compound & system & method & remark & 0 K bond dissociation energy [eV] \\
\hline
gas-phase bond fission of CH$_{2}$(SiCl$_{3}$)$_{2}$ yielding SiCl$_{3}$CH$_{2}$SiCl$_{2}$ + Cl & parent molecule: bis(trichlorosilyl)methane & PBE0-D3(BJ)//ωB97X-D3(BJ) & not checked against measurements & 4.65 \\